According to DFT (r2SCAN), LaPtZr$_2$ (space group P4$_2$/n) has a volumetric mass density of 8.59 g/cm3, a decomposition energy ΔE$_d$ (compound minus competing phases) of 192 meV/atom, a crystal binding energy relative to isolated atoms of 5.74 eV/atom and a density of states at the Fermi energy of 0.98 per eV per atom.
According to r2SCAN+U, Bi7CuNi3AsO24 (space group Cmme) has a volumetric mass density of 8.14 g/cm3, a decomposition energy ΔE$_d$ (compound minus competing phases) of 58 meV/atom and a density of states at the Fermi energy of 0.06 per eV per atom.
At the r2SCAN+rVV10 level, AgNa$_2$Sb (space group Cmcm) shows a volumetric mass density of 4.46 g/cm3, a decomposition energy ΔE$_d$ (compound minus competing phases) of -30 meV/atom and a crystal binding energy relative to isolated atoms of 2.48 eV/atom.
At the r2SCAN+rVV10 level, CsHf$_6$Sc$_{16}$Te$_{36}$ (space group P2/m) shows a volumetric mass density of 5.51 g/cm3, a decomposition energy ΔE$_d$ (compound minus competing phases) of 28 meV/atom, a crystal binding energy relative to isolated atoms of 4.65 eV/atom and a density of states at the Fermi energy of 0.16 per eV per atom.
According to r2SCAN+rVV10, In2SbAs (space group I-42d) has a volumetric mass density of 5.66 g/cm3, a decomposition energy ΔE$_d$ (compound minus competing phases) of 9 meV/atom and a crystal binding energy relative to isolated atoms of 3.06 eV/atom.
At the DFT (r2SCAN) level, Sr3(BO3)2 (space group R-3c) shows a volumetric mass density of 4.26 g/cm3 and a crystal binding energy relative to isolated atoms of 6.26 eV/atom.
At the r2SCAN+rVV10 level, SbSc$_2$Se$_2$ (space group R$\bar{3}$m) shows a volumetric mass density of 4.75 g/cm3, a decomposition energy ΔE$_d$ (compound minus competing phases) of 193 meV/atom, a crystal binding energy relative to isolated atoms of 4.75 eV/atom and a density of states at the Fermi energy of 0.26 per eV per atom.
At the DFT (r2SCAN) level, Ca6PbSiO2 (space group Fm-3m) shows a volumetric mass density of 3.90 g/cm3, a decomposition energy ΔE$_d$ (compound minus competing phases) of 8 meV/atom and a crystal binding energy relative to isolated atoms of 4.26 eV/atom.
At the DFT (r2SCAN) level, InGaN2 (space group I-42d) shows a volumetric mass density of 6.62 g/cm3, a decomposition energy ΔE$_d$ (compound minus competing phases) of 33 meV/atom and a crystal binding energy relative to isolated atoms of 4.05 eV/atom.
At the DFT (r2SCAN) level, Mn3Co20B6 (space group Fm-3m) shows a volumetric mass density of 8.21 g/cm3, a decomposition energy ΔE$_d$ (compound minus competing phases) of 45 meV/atom, a crystal binding energy relative to isolated atoms of 4.98 eV/atom and a density of states at the Fermi energy of 0.72 per eV per atom.
According to DFT (r2SCAN), F$_4$GeH$_{12}$S$_{12}$Zn$_7$ (space group C2) has a volumetric mass density of 2.58 g/cm3, a decomposition energy ΔE$_d$ (compound minus competing phases) of 63 meV/atom and a crystal binding energy relative to isolated atoms of 3.02 eV/atom.
According to DFT (r2SCAN), ZnAl (space group P4/nmm) has a volumetric mass density of 5.07 g/cm3, a decomposition energy ΔE$_d$ (compound minus competing phases) of 20 meV/atom, a crystal binding energy relative to isolated atoms of 2.51 eV/atom and a density of states at the Fermi energy of 0.27 per eV per atom.
At the DFT (r2SCAN) level, Cu$_2$Mn$_4$SSe$_6$Te (space group R$\bar{3}$m) shows a volumetric mass density of 5.63 g/cm3, a decomposition energy ΔE$_d$ (compound minus competing phases) of 41 meV/atom, a crystal binding energy relative to isolated atoms of 3.55 eV/atom and a density of states at the Fermi energy of 0.42 per eV per atom.
At the rev-vdW-DF2 level, Ca$_4$F$_{30}$MgSn$_5$ (space group P$\bar{1}$) shows a volumetric mass density of 3.62 g/cm3 and a decomposition energy ΔE$_d$ (compound minus competing phases) of 5 meV/atom.
At the r2SCAN+rVV10 level, rutile F$_2$Zn (space group P4$_2$/mnm) shows a volumetric mass density of 5.02 g/cm3, a decomposition energy ΔE$_d$ (compound minus competing phases) of -2557 meV/atom and a crystal binding energy relative to isolated atoms of 3.77 eV/atom. As measured, it has a density of 4.9 g/cm³ (tetragonal) and a cohesive energy of 244.8 kcal/mol (298 K, atomization enthalpy).
At the DFT (r2SCAN) level, Al$_2$As$_3$La (space group Cmc2$_1$) shows a volumetric mass density of 4.32 g/cm3, a decomposition energy ΔE$_d$ (compound minus competing phases) of 181 meV/atom and a crystal binding energy relative to isolated atoms of 4.14 eV/atom.